harmonic transition-state theory on RPBE//rev-vdW-DF2 predicts that CH<sub>3</sub>C(CH)CHC(C)CH<sub>2</sub>(ads) → CH<sub>3</sub>C(C)CHC(C)CH<sub>2</sub>(ads) + H(ads) on the Ru(10-15) surface has a log10 of the rate constant of the forward reaction in s⁻¹ at 200 °C of 7.5, a log10 of the rate constant of the forward reaction in s⁻¹ at 300 °C of 8.5, a log10 of the rate constant of the forward reaction in s⁻¹ at 400 °C of 9.2 and a log10 of the backward rate constant in site⁻¹ s⁻¹ at 300 °C and unit coverages of 1.4.